Calculated properties

1. ZrW2MoS8 in Cm, neutral Li interstitial, 24-atom cell, from the pure elements: HSE06+D3(BJ) (remark: doubtful: it includes the strain energy of another functional's geometry) E_form -2.76 eV
2. Mg5Sc4 in I4/mmm, tetragonal, neutral antisite Sc on the Mg sublattice (next to 8 Mg and 4 Sc), 27-atom supercell, Sc-rich conditions: HSE06 (remark: doubtful: it includes the strain energy of another functional's geometry) E_form 0.66 eV
3. Rb2KMnF6 in I4/m, tetragonal, neutral Rb monovacancy, 30-atom supercell, referenced to the pure elements: LDA (remark: doubtful: it includes the strain energy of another functional's geometry) E_form 3.54 eV
4. VNCl4 in P-1, triclinic, neutral N monovacancy, 36-atom supercell, referenced to the pure elements: r2SCAN+D3(BJ) E_form -1.64 eV
5. MgYGaS4 in Imma, neutral Mg-on-Ga antisite, 28-atom cell, from the pure elements: PBEsol E_form -0.23 eV
6. Ta2O5 in Cmmm, neutral Au interstitial, 28-atom cell, from the pure elements: r2SCAN E_form 3.58 eV
7. Sr2MgIr3Sb4 in P-4m2, tetragonal, neutral antisite Sb on the Ir sublattice (4-fold site), 30-atom supercell, referenced to the pure elements: MACE-MPA-0 (machine-learned potential) E_form 0.38 eV
8. PbTi2SnO6 in Amm2, neutral Sn interstitial, 30-atom cell, from the pure elements: r2SCAN (remark: doubtful: it includes the strain energy of another functional's geometry) E_form 5.99 eV
9. Co2Ga2Sn in P-3m1, trigonal, neutral Ga monovacancy, 30-atom supercell, referenced to the pure elements: HSE06 (remark: doubtful: it includes the strain energy of another functional's geometry) E_form -1.13 eV
10. La2MnPt4Si3 in P-4m2, tetragonal, neutral La monovacancy, 30-atom supercell, referenced to the pure elements: r2SCAN (remark: not the ground state) E_form 4.45 eV
11. SrCuGaSi2 in I-4m2, tetragonal, neutral C at an interstitial site, 25-atom supercell, referenced to the pure elements: r2SCAN E_form 2.04 eV
12. VBr2 in P-3m1, trigonal, neutral Br monovacancy, 27-atom supercell, V-rich conditions: HSE06+D3(BJ) (remark: not the ground state; doubtful: it includes the strain energy of another functional's geometry) E_form 1.96 eV
13. MgSn2O3 in Pmmn, orthorhombic, neutral Mg monovacancy, 24-atom supercell, referenced to the pure elements: SevenNet-l3i5+D3(BJ) (machine-learned potential) E_form 4.05 eV
14. MgSiO3 in Imm2, neutral Mg-on-Si antisite (site 1 of 2), 30-atom cell, from the pure elements: r2SCAN E_form 5.49 eV
15. Ni2AuIn2 in P3m1, neutral Au vacancy (11-fold site), 30-atom cell, from the pure elements: SevenNet-0 (machine-learned potential) E_form 1.38 eV
16. HfPo in P6_3/mmc, hexagonal, neutral Hf monovacancy, 36-atom supercell, Hf-rich conditions: PET-MAD-S 1.6 (machine-learned potential) E_form -2.35 eV
17. GdCo2Si2 in I4/mmm, tetragonal, neutral N at an interstitial site, 40-atom supercell, referenced to the pure elements: PET-OMat-S (machine-learned potential) E_form -0.52 eV
18. HfNbMo2N4 in P3m1, neutral Nb vacancy, 32-atom cell, from the pure elements: PET-OMat-S (machine-learned potential) E_form 0.98 eV
19. RbMnVBr6 in P312, trigonal, neutral H at an interstitial site, 27-atom supercell, referenced to the pure elements: SevenNet-0 (machine-learned potential) E_form 0.59 eV
20. Hf3V2Se9Te in P3m1, neutral O interstitial, 45-atom cell, from the pure elements: rVV10 (remark: doubtful) E_form -0.76 eV
21. Ti2N2O in P1, triclinic, neutral N monovacancy (site 4 of 6), 30-atom supercell, referenced to the pure elements: HSE06 (remark: doubtful: it includes the strain energy of another functional's geometry) E_form 1.89 eV
22. MgHg4Zn3S8 in P3m1, trigonal, neutral antisite Zn on the Hg sublattice (site 2 of 4), 48-atom supercell, referenced to the pure elements: r2SCAN+rVV10 E_form -1.65 eV
23. Cd8Se5Te3 in P3m1, neutral Se vacancy (site 4 of 5), 48-atom cell, from the pure elements: r2SCAN E_form 3.33 eV
24. InBi4Te7 in P-3m1, trigonal, neutral antisite Te on the Bi sublattice (site 1 of 2), 36-atom supercell, referenced to the pure elements: rVV10 E_form 0.74 eV
25. La2MnIr3 in R-3m, rhombohedral, neutral Ir monovacancy, 24-atom supercell, referenced to the pure elements: MACE-MPA-0 (machine-learned potential) E_form 2.28 eV
26. ordered Hf0.75Ti0.25Bi in Pmmn, orthorhombic, neutral Hf monovacancy (next to 5 Bi, 3 Hf and 1 Ti), 32-atom supercell, referenced to the pure elements: HSE06+D3(BJ) (remark: doubtful: it includes the strain energy of another functional's geometry) E_form 2.76 eV
27. TiNb2Ge6 in C222, orthorhombic, neutral Nb monovacancy, 36-atom supercell, referenced to the pure elements: PET-OMAD-S (machine-learned potential) E_form 3.09 eV
28. ordered W1.5Mo1.5Ni in P4mm, tetragonal, neutral W monovacancy (next to 4 Mo, 4 Ni and 4 W), 32-atom supercell, referenced to the pure elements: optB86b-vdW (remark: doubtful: it includes the strain energy of another functional's geometry) E_form 2.35 eV
29. SrVNiAs2 in I-4m2, neutral Ni vacancy, 25-atom cell, from the pure elements: PET-OMat-S (machine-learned potential) E_form 1.25 eV
30. RhNi3Ge4 in Pm, monoclinic, neutral Ge monovacancy (site 1 of 4), 32-atom supercell, referenced to the pure elements: PBEsol E_form 2.68 eV
31. Ga6PAs4Sb in Cm, monoclinic, neutral Ga interstitial, 36-atom supercell, referenced to the pure elements: PET-OMat-S (machine-learned potential) E_form 1.53 eV
32. Rh2Al3 in P-3m1, trigonal, neutral Rh interstitial, 30-atom supercell, Al-rich conditions: PET-OMAD-S (machine-learned potential) E_form -0.64 eV